Simulation summary

Crystal, System, Theory, Remark, Result
Pca2_1 HfO2 (001) slab in vacuum (8 cation layers), "c is the polar axis, no adsorbates, in-plane lattice allowed to relax, areas and surface polarity labels refer to the as-cut slab", HSE06 on r²SCAN+rVV10 geometries, "not checked against measurements; the film left that phase as it relaxed, and what it became depends on the search", "excess energy per surface area (mean of both faces, relative to the crystal) 1.112 J/m²; energy relative to the bulk monoclinic (P21/c) phase 299.7 meV per cation; vacuum level at the polarization's positive face minus that at its negative face 0.00 eV"
cubic (B1) AlN with 8.33% cation-site Be and 8.33% anion-site O substitution, "fully relaxed Al44Be4N44O4 supercell, one special quasi-random structure", r²SCAN+rVV10, this method missed its lab check, energy relative to the wurtzite phase 307.0 meV per formula unit
aniline adsorbed on a free sheet of graphene, molecularly adsorbed at 0.77 per nm², r²SCAN+rVV10, -, shortest nonbonded distance from adsorbate C to surface C 3.30 Å
GaAs (F-43m) with Zn on 6.25% of the Ga sites (1.4×10²¹ cm⁻³), "periodic array of neutral dopants, at the undoped r2SCAN lattice, no spin-orbit coupling", TASK on r²SCAN geometries, not checked against measurements, theoretical band gap of the undoped host 1.537 eV